First-principles data

| crystal | space group | method | remark | harmonic mean of the directional hole effective masses [m_0] |
|---|---|---|---|---|
| Mg₂Ti₃O₈ | P6₃mc | PBE | doubtful | 3.754 |